Crystal; Functional; Remark; Result
H diffusion along the Σ5 (310)[001] symmetric tilt grain boundary in fcc Rh; r2SCAN meta-GGA; this method missed its lab check; "Q along [001] (formation + migration) 0.16 eV; Q along [1-30] (formation + migration) 0.10 eV; change in diffusion activation energy from bulk to boundary (direction of lowest activation energy) -0.28 eV; activation energy in the easiest direction minus the bulk value, plus the segregation energy -0.64 eV"
antimony diffusion in bulk face-centered cubic copper; RPBE; the same calculation in r2SCAN missed its lab check; activation energy for diffusion (including any defect formation energy) 1.41 eV